Simulation summary

We ran r²SCAN+rVV10 with HSE06 band edges on a BaAgP(0001) [P6_3/mmc]/BaF2(111) [Fm-3m] heterostructure and found that its valence offset (film less substrate) is 7.69 eV and its conduction offset (film less substrate) is -0.414 eV.

When a MgNb2O6(100) [Pbcn]/Bi2MoO6(120) [Pca2_1] heterostructure is calculated with r²SCAN+rVV10 with HSE06 band edges, the valence offset (film less substrate) is -0.589 eV and the conduction offset (film less substrate) is 1.55 eV.

When a LuN(100) [Fm-3m]/Ca3SnO(110) [Pm-3m] heterostructure, coincidence cell 2 is calculated with r²SCAN+rVV10 with HSE06 band edges, the valence offset (film less substrate) is -1.62 eV and the conduction offset (film less substrate) is -0.798 eV.

When Fm-3m Li2Se(111) on I4/mmm Ba2ZrO4(001) is calculated with r²SCAN+rVV10 with HSE06 band edges, the valence offset (film less substrate) is 1.01 eV and the conduction offset (film less substrate) is 0.0747 eV.